First-principles data

[AM05] Ca4Cd3CuO8 (I4/mmm) (remark: doubtful: it includes the strain energy of another functional's geometry): formation energy = -1.77 eV per atom
[PBEsol+DMFT] Ti3Ag4 (I4/mmm): largest paramagnetic-state d-shell local moment at long times = 0.660 μB, instantaneous d-shell moment (maximum over sites) = 1.792 μB
[r2SCAN+rVV10] V15Co (Cmmm), neutral vanadium vacancy (site 4 of 7), 32-atom cell: density of electronic states g(E) within roughly 0.4 eV on either side of the Fermi level = 1.340 states/eV per atom
[DFT (PBEsol)] BaZnGa2Al (I-4m2), neutral Ar interstitial, 25-atom cell, from the pure elements: ΔEf = 4.81 eV
[HSE06 hybrid DFT] rhombohedral BaBiO3 (R-3), (11-20) surface, 12.4 Å film: calculated smallest valence-to-conduction band gap at the same k-point = 2.346 eV
[DFT (PBEsol)] PdAu6In (Fmmm): density of electronic states g(E) within roughly 0.4 eV on either side of the Fermi level = 0.340 states/eV per atom
[r2SCAN meta-GGA] SrCu3, (11-20)-oriented slab, about 10 Å thick, with Ag for the outermost Cu (remark: doubtful): density of electronic states g(E) within roughly 0.2 eV on either side of the Fermi level = 0.418 states/eV per atom
[r2SCAN meta-GGA] Cd3Zn2SeTe2S2 (Pm) (remark: doubtful: it includes the strain energy of another functional's geometry): formation energy = -0.68 eV per atom
[r2SCAN meta-GGA] In7Al28As12S2Sb21 (P1), middle pair: pair interaction energy E_int (negative values indicate attraction) = 0.099 eV
[SevenNet-0 (machine-learned potential)] ScAg8Zn4 (C2/m), neutral antisite Zn on the Ag sublattice (14-fold site), 26-atom cell, from the pure elements: ΔEf = -0.07 eV
[r2SCAN meta-GGA] Mn3ZnC2 (P6_3/mmc), Cr substitutional on Mn (3-fold site), 1 in 24: lattice parameter along the a axis = 2.897 angstrom, cell parameter along the c axis = 17.34 angstrom, average bond length at the dopant site (3 nearest neighbors) = 1.925 angstrom, volume change per atom = 0.352 %
[r2SCAN meta-GGA] MgRuO4 (P2/c), (001) surface plane, 7.6 Å film: nearest-neighbor distance averaged over all atoms = 1.835 angstrom, vertical distance between the film's topmost and bottommost nuclei = 6.734 angstrom, shortest interatomic distance = 1.755 angstrom